| Formula | Space group | Method | Result |
|---|---|---|---|
| ScHfZn4 | F-43m, No. 216 | r2SCAN meta-GGA | imaginary dielectric function ε_2 (interband only) at 3 eV 8.0; imaginary dielectric function ε_2 (interband only) at 5 eV 9.1 |
| Y2RhCu | P21/m, No. 11 | r2SCAN meta-GGA | imaginary dielectric function ε_2 (interband only) at 0.5 eV 49; imaginary dielectric function ε_2 (interband only) at 0.75 eV 34; imaginary dielectric function ε_2 (interband only) at 1 eV 29; imaginary dielectric function ε_2 (interband only) at 1.25 eV 27; imaginary dielectric function ε_2 (interband only) at 1.5 eV 20; imaginary dielectric function ε_2 (interband only) at 2 eV 18 |
| HfNi2Ga5 | I4/mmm, No. 139 | r2SCAN meta-GGA | imaginary dielectric function ε_2 (interband only) at 0.5 eV 37; imaginary dielectric function ε_2 (interband only) at 0.75 eV 41; imaginary dielectric function ε_2 (interband only) at 1 eV 33; imaginary dielectric function ε_2 (interband only) at 1.25 eV 26; imaginary dielectric function ε_2 (interband only) at 1.5 eV 31; imaginary dielectric function ε_2 (interband only) at 2 eV 26 |
| Ta3B2S | P63/mmc, No. 194 | r2SCAN meta-GGA | imaginary dielectric function ε_2 (interband only) at 0.5 eV 73; imaginary dielectric function ε_2 (interband only) at 0.75 eV 53; imaginary dielectric function ε_2 (interband only) at 1 eV 32; imaginary dielectric function ε_2 (interband only) at 1.25 eV 20; imaginary dielectric function ε_2 (interband only) at 1.5 eV 18; imaginary dielectric function ε_2 (interband only) at 2 eV 18 |
| alpha-Cr5Al8 | - | r2SCAN meta-GGA | imaginary dielectric function ε_2 (interband only) at 0.5 eV 69; imaginary dielectric function ε_2 (interband only) at 0.75 eV 59; imaginary dielectric function ε_2 (interband only) at 1 eV 48; imaginary dielectric function ε_2 (interband only) at 1.25 eV 39; imaginary dielectric function ε_2 (interband only) at 1.5 eV 29; imaginary dielectric function ε_2 (interband only) at 2 eV 25 |
| Ba2ZnIn3Sn4 | P-4m2, No. 115 | r2SCAN meta-GGA | imaginary dielectric function ε_2 (interband only) at 3 eV 16; imaginary dielectric function ε_2 (interband only) at 5 eV 4.7 |
| Ba2Au5In3 | P-4m2, No. 115 | r2SCAN meta-GGA | imaginary dielectric function ε_2 (interband only) at 0.5 eV 35; imaginary dielectric function ε_2 (interband only) at 0.75 eV 37; imaginary dielectric function ε_2 (interband only) at 1 eV 39; imaginary dielectric function ε_2 (interband only) at 1.25 eV 29; imaginary dielectric function ε_2 (interband only) at 1.5 eV 25; imaginary dielectric function ε_2 (interband only) at 2 eV 15 |
| Sc2Nb | C2/m | r2SCAN meta-GGA | imaginary dielectric function ε_2 (interband only) at 3 eV 15; imaginary dielectric function ε_2 (interband only) at 5 eV 6.5 |
| 3R-NbSe2 | R3m, No. 160 | r2SCAN+rVV10 | imaginary dielectric function ε_2 (interband only) at 3 eV 9.2; imaginary dielectric function ε_2 (interband only) at 5 eV 13 |
| Sc2NbRh5B2 | P4/mbm | r2SCAN meta-GGA | imaginary dielectric function ε_2 (interband only) at 3 eV 21; imaginary dielectric function ε_2 (interband only) at 5 eV 13 |
| MoNi2Ir | Pnma, No. 62 | r2SCAN meta-GGA | imaginary dielectric function ε_2 (interband only) at 3 eV 30; imaginary dielectric function ε_2 (interband only) at 5 eV 9.2 |
| MgIr3Al2 | P4/mmm | r2SCAN meta-GGA | imaginary dielectric function ε_2 (interband only) at 0.5 eV 27; imaginary dielectric function ε_2 (interband only) at 0.75 eV 18; imaginary dielectric function ε_2 (interband only) at 1 eV 8.9; imaginary dielectric function ε_2 (interband only) at 1.25 eV 7.7; imaginary dielectric function ε_2 (interband only) at 1.5 eV 9.3; imaginary dielectric function ε_2 (interband only) at 2 eV 13 |
| CaAgGa6 | P4/mmm, No. 123 | r2SCAN meta-GGA | imaginary dielectric function ε_2 (interband only) at 3 eV 20; imaginary dielectric function ε_2 (interband only) at 5 eV 4.7 |
| Co2MnGa | P4/mmm, No. 123 | r2SCAN meta-GGA | imaginary dielectric function ε_2 (interband only) at 0.5 eV 66; imaginary dielectric function ε_2 (interband only) at 0.75 eV 38; imaginary dielectric function ε_2 (interband only) at 1 eV 21; imaginary dielectric function ε_2 (interband only) at 1.25 eV 16; imaginary dielectric function ε_2 (interband only) at 1.5 eV 17; imaginary dielectric function ε_2 (interband only) at 2 eV 18 |
| Mg2Pd5 | C2/c, No. 15 | r2SCAN meta-GGA | imaginary dielectric function ε_2 (interband only) at 0.5 eV 62; imaginary dielectric function ε_2 (interband only) at 0.75 eV 47; imaginary dielectric function ε_2 (interband only) at 1 eV 38; imaginary dielectric function ε_2 (interband only) at 1.25 eV 30; imaginary dielectric function ε_2 (interband only) at 1.5 eV 26; imaginary dielectric function ε_2 (interband only) at 2 eV 19 |
| Ba3Pd3Zn2 | Cmcm, No. 63 | r2SCAN meta-GGA | imaginary dielectric function ε_2 (interband only) at 0.5 eV 69; imaginary dielectric function ε_2 (interband only) at 0.75 eV 37; imaginary dielectric function ε_2 (interband only) at 1 eV 28; imaginary dielectric function ε_2 (interband only) at 1.25 eV 24; imaginary dielectric function ε_2 (interband only) at 1.5 eV 18; imaginary dielectric function ε_2 (interband only) at 2 eV 13 |
| LaY2PdPt2Sn3 | Amm2, No. 38 | r2SCAN meta-GGA | imaginary dielectric function ε_2 (interband only) at 3 eV 16; imaginary dielectric function ε_2 (interband only) at 5 eV 8.0 |
| MoCoNi2 | I-4m2 | r2SCAN meta-GGA | imaginary dielectric function ε_2 (interband only) at 0.5 eV 53; imaginary dielectric function ε_2 (interband only) at 0.75 eV 53; imaginary dielectric function ε_2 (interband only) at 1 eV 49; imaginary dielectric function ε_2 (interband only) at 1.25 eV 45; imaginary dielectric function ε_2 (interband only) at 1.5 eV 44; imaginary dielectric function ε_2 (interband only) at 2 eV 42 |
| CaLa2Ga3 | P4/mmm | r2SCAN meta-GGA | imaginary dielectric function ε_2 (interband only) at 0.5 eV 44; imaginary dielectric function ε_2 (interband only) at 0.75 eV 36; imaginary dielectric function ε_2 (interband only) at 1 eV 31; imaginary dielectric function ε_2 (interband only) at 1.25 eV 30; imaginary dielectric function ε_2 (interband only) at 1.5 eV 29; imaginary dielectric function ε_2 (interband only) at 2 eV 30 |
| YSc3Ir2 | Pmc21, No. 26 | r2SCAN meta-GGA | imaginary dielectric function ε_2 (interband only) at 3 eV 14; imaginary dielectric function ε_2 (interband only) at 5 eV 9.2 |
| SrPd2Sb | Pnma, No. 62 | r2SCAN meta-GGA | imaginary dielectric function ε_2 (interband only) at 3 eV 11; imaginary dielectric function ε_2 (interband only) at 5 eV 5.0 |
| Hf9InAl2 | P4/mmm, No. 123 | r2SCAN meta-GGA | imaginary dielectric function ε_2 (interband only) at 3 eV 15; imaginary dielectric function ε_2 (interband only) at 5 eV 7.0 |
| Te2Se | P-3m1, No. 164 | r2SCAN+rVV10 | imaginary dielectric function ε_2 (interband only) at 0.5 eV 553; imaginary dielectric function ε_2 (interband only) at 0.75 eV 292; imaginary dielectric function ε_2 (interband only) at 1 eV 94; imaginary dielectric function ε_2 (interband only) at 1.25 eV 40; imaginary dielectric function ε_2 (interband only) at 1.5 eV 19; imaginary dielectric function ε_2 (interband only) at 2 eV 6.5 |
| ScRuRhSi2 | I-4m2, No. 119 | r2SCAN meta-GGA | imaginary dielectric function ε_2 (interband only) at 0.5 eV 18; imaginary dielectric function ε_2 (interband only) at 0.75 eV 34; imaginary dielectric function ε_2 (interband only) at 1 eV 20; imaginary dielectric function ε_2 (interband only) at 1.25 eV 9.7; imaginary dielectric function ε_2 (interband only) at 1.5 eV 16; imaginary dielectric function ε_2 (interband only) at 2 eV 22 |
| Ca2MgPd4Sb3 | P-4m2 | r2SCAN meta-GGA | imaginary dielectric function ε_2 (interband only) at 0.5 eV 64; imaginary dielectric function ε_2 (interband only) at 0.75 eV 38; imaginary dielectric function ε_2 (interband only) at 1 eV 21; imaginary dielectric function ε_2 (interband only) at 1.25 eV 15; imaginary dielectric function ε_2 (interband only) at 1.5 eV 18; imaginary dielectric function ε_2 (interband only) at 2 eV 7.7 |
| SrIrO3 | C2/c, No. 15 | r2SCAN meta-GGA | imaginary dielectric function ε_2 (interband only) at 0.5 eV 4.0; imaginary dielectric function ε_2 (interband only) at 0.75 eV 0.16; imaginary dielectric function ε_2 (interband only) at 1 eV 0.05; imaginary dielectric function ε_2 (interband only) at 1.25 eV 0.16; imaginary dielectric function ε_2 (interband only) at 1.5 eV 0.18; imaginary dielectric function ε_2 (interband only) at 2 eV 0.12 |
| MgAu5Bi | P4/mmm, No. 123 | r2SCAN meta-GGA | imaginary dielectric function ε_2 (interband only) at 3 eV 7.2; imaginary dielectric function ε_2 (interband only) at 5 eV 4.1 |
| Ti2VSi6 | C222, No. 21 | r2SCAN meta-GGA | imaginary dielectric function ε_2 (interband only) at 0.5 eV 42; imaginary dielectric function ε_2 (interband only) at 0.75 eV 28; imaginary dielectric function ε_2 (interband only) at 1 eV 25; imaginary dielectric function ε_2 (interband only) at 1.25 eV 23; imaginary dielectric function ε_2 (interband only) at 1.5 eV 21; imaginary dielectric function ε_2 (interband only) at 2 eV 18 |
| rock-salt SnP | Fm-3m, No. 225 | r2SCAN meta-GGA | imaginary dielectric function ε_2 (interband only) at 3 eV 21; imaginary dielectric function ε_2 (interband only) at 5 eV 4.6 |
| FePt6Au | P4/mmm | r2SCAN meta-GGA | imaginary dielectric function ε_2 (interband only) at 3 eV 12; imaginary dielectric function ε_2 (interband only) at 5 eV 5.0 |
| Ca4Pt3Ag | R-3m, No. 166 | r2SCAN meta-GGA | imaginary dielectric function ε_2 (interband only) at 3 eV 5.6; imaginary dielectric function ε_2 (interband only) at 5 eV 3.9 |
| Zr2Ni6Al | P-3m1, No. 164 | r2SCAN meta-GGA | imaginary dielectric function ε_2 (interband only) at 0.5 eV 76; imaginary dielectric function ε_2 (interband only) at 0.75 eV 55; imaginary dielectric function ε_2 (interband only) at 1 eV 42; imaginary dielectric function ε_2 (interband only) at 1.25 eV 34; imaginary dielectric function ε_2 (interband only) at 1.5 eV 34; imaginary dielectric function ε_2 (interband only) at 2 eV 25 |